Simulation summary

| Compound | Symmetry | Case | Functional | Remark | Density of states within about 0.4 eV of the Fermi level [states/eV per atom] |
|---|---|---|---|---|---|
| Nb3WC4 | Pm-3m | - | LDA | - | 0.398 |
| AlB2-type zirconium diboride | #191 | Hf_Zr center, 1 out of 8 | r2SCAN | - | 0.091 |
| CoNiSi | #62 | - | PBE | - | 0.761 |
| Li4Mg3Cd | R-3m | Au substituting for Mg (14-fold site), 8.33% Au | PW91 | - | 0.356 |
| Ti3Ta3Al2C4 | #164 | Mo_Ta center (6-fold site), 1 out of 12 | RPBE | - | 0.303 |
| Ta8N5 | P4/mmm | Sb substituting for Ta (site 4 of 4), 12.5% Sb | PBEsol | - | 0.473 |
| palladium | - | neutral N_i center, 27-atom simulation cell | PBEsol | doubtful | 1.357 |
| BaPd2As2 | P4/mmm | K substituting for Ba, 25% K | PBEsol | - | 0.571 |